Computed values

Formula & System & Functional & Remark & Result \\
\hline
aminated monoclinic HfO₂(001) slab with 3.8 NH₂ and 3.8 OH per nm², both in bridge sites & C atom (bonded to 3 H and O) of intact adsorbed MeOH, coverage 0.95 × 10¹⁴ cm⁻² & r2SCAN ΔSCF on r2SCAN+rVV10 geometries & its lab check passed, but had no case like this; the surface is metastable, as it has a lower form & C 1s binding energy (referenced to the vacuum level of the adsorbate-free surface, calibrated to one measured line) 291.81 eV \\
hydroxylated wurtzite ZnO(10-10), with 3.0 terminal OH, 3.0 bridging OH and 3.0 H2O per nm² & C atom (in C5HF6O2; bonded to H and 2 C) of reacted hexafluoroacetylacetone (enol) (split into C5HF6O2 (on Zn) and H (on O)), coverage 0.75 per nm² & PBEsol ΔSCF on r2SCAN+rVV10 geometries & its lab check passed, but had no case like this; other products may be lower & C 1s binding energy (referenced to the vacuum level of the adsorbate-free surface, calibrated to one measured line) 289.51 eV \\
pristine W(110) & C atom (bonded to H and 2 C, and to W of the surface; C-C 1.44 to 1.47 Å, C-surface W 2.19 Å; one of 2 alike) of intact adsorbed benzaldehyde, coverage 0.88 × 10¹⁴ cm⁻² & RPBE ΔSCF on r2SCAN+rVV10 geometries & its lab check passed, but had no case like this & C 1s core-level binding energy relative to E_F (calibrated against one experimental peak) 283.92 eV \\
clean monoclinic ZrO₂(1̄11) surface & C atom (bonded to 2 H, C and Zn, and to Zr of the surface) of intact adsorbed ZnEt2, coverage 0.75 × 10¹⁴ cm⁻² & HSE06 ΔSCF on r2SCAN+rVV10 geometries & its lab check passed, but had no case like this & C 1s binding energy (referenced to the vacuum level of the adsorbate-free surface, calibrated to one measured line) 288.56 eV \\
amorphous Al₂O₃ with 7.2 F atoms/nm² & C atom (bonded to 2 F and C; C-F 1.30 Å, C-C 1.34 Å) of intact adsorbed hexafluorobutadiene, coverage 0.90 × 10¹⁴ cm⁻² & r2SCAN ΔSCF on r2SCAN+rVV10 geometries & its lab check passed, but had no case like this; one small patch, and a learned potential made the glass; the surface is metastable, as it has a lower form & C 1s binding energy (referenced to the vacuum level of the adsorbate-free surface, calibrated to one measured line) 296.44 eV \\
amorphous SiO₂ with 4.1 F atoms/nm² & C atom (bonded to 3 H and C; one of 6 alike) of intact adsorbed Mo(NtBu)2(NMe2)2, coverage 0.69 × 10¹⁴ cm⁻² & PBEsol ΔSCF on r2SCAN+rVV10 geometries & its lab check passed, but had no case like this; one small patch, and a learned potential made the glass; the surface is metastable, as it has a lower form & C 1s binding energy (referenced to the vacuum level of the adsorbate-free surface, calibrated to one measured line) 290.63 eV \\
OH/H-terminated Si₀.₅Ge₀.₅(100) (OH on Si and H on Ge of each dimer, alternating sides along the row) & C atom (in C2H5; bonded to 3 H and C) of reacted ZnEt2 (split into C2H5Zn (on Ge and O) and C2H5 (on Si)), coverage 0.82 × 10¹⁴ cm⁻² & HSE06 ΔSCF on r2SCAN+rVV10 geometries & its lab check passed, but had no case like this; one random arrangement of the alloy; other products may be lower & C 1s binding energy (referenced to the vacuum level of the adsorbate-free surface, calibrated to one measured line) 289.09 eV \\
β-Si₃N₄(0001) termination carrying 6.0 NH₂ + 6.0 NH per nm² & C atom (in a molecule with no bond to the surface; bonded to 2 H, N and C; one of 4 alike) of intact adsorbed Zr(NEtMe)4, coverage 0.67 × 10¹⁴ cm⁻² & HSE06 ΔSCF on r2SCAN+rVV10 geometries & its lab check passed, but had no case like this & C 1s binding energy (referenced to the vacuum level of the adsorbate-free surface, calibrated to one measured line) 290.23 eV \\
Ir(111), with a quarter layer of O in fcc hollows (2×2) & C atom (bonded to 3 H and B; one of 3 alike) of intact adsorbed BMe3, coverage 0.98 per nm² & PBEsol ΔSCF on r2SCAN+rVV10 geometries & its lab check passed, but had no case like this & C 1s core-level binding energy relative to E_F (calibrated against one experimental peak) 281.95 eV \\
Ru(0001), with a quarter layer of O in hcp hollows (2×2) & C atom (bonded to H and 2 C, and to Ru of the surface; C-C 1.44 to 1.45 Å, C-surface Ru 2.40 Å) of intact adsorbed CpH, coverage 0.99 per nm² & PBEsol ΔSCF on r2SCAN+rVV10 geometries & its lab check passed, but had no case like this; a bond of the surface opens & C 1s core-level binding energy relative to E_F (calibrated against one experimental peak) 284.42 eV \\
bare Cu(100) & C atom (bonded to 3 H and Si; one of 2 alike) of intact adsorbed SiMe2(NMe2)2, coverage 0.99 per nm² & r2SCAN ΔSCF on r2SCAN+rVV10 geometries & its lab check passed, but had no case like this; the hole is probably overscreened in this small cell & C 1s core-level binding energy relative to E_F (calibrated against one experimental peak) 284.87 eV \\
pristine GaAs (110) facet & C atom (bonded to 3 H and Pt; C-Pt 2.03 Å) of intact adsorbed Pt(MeCp)Me3, coverage 0.74 × 10¹⁴ cm⁻² & PBEsol ΔSCF on r2SCAN+rVV10 geometries & its lab check passed, but had no case like this; partly dissociated, with a bond stretched by over 18%; less sure, as electrons probably drifted into a level that the hole pulls down & C 1s binding energy (referenced to the vacuum level of the adsorbate-free surface, calibrated to one measured line) 289.54 eV \\